Q: What does r2SCAN molecular dynamics give for the recoil ejection of Al from the surface of amorphous Al₂O₃ with no surface termination (kick along the outward normal to the Al atom, which has 4 Al-O bonds to the surface and lies 1.23 Å below the highest atom, 1.11 nm² cell at 0 K, one trajectory after a recoil of 19.55 eV) (remark: a learned potential made the glass)?
A: The net upward shift of the aluminum atom 41.75 fs into the trajectory is 3.56 Å, the net upward shift of the aluminum atom 49.37 fs into the trajectory is 4.01 Å, the net upward shift of the aluminum atom 59.38 fs into the trajectory is 4.54 Å, the net upward shift of the aluminum atom 70.33 fs into the trajectory is 5.07 Å and the net upward shift of the aluminum atom 80.11 fs into the trajectory is 5.52 Å.